First-principles data

hexagonal Al3IrNiCoZr3 (P-6, no. 174) was studied in r2SCAN, where its formation energy per atom equals -0.74 eV atom⁻¹.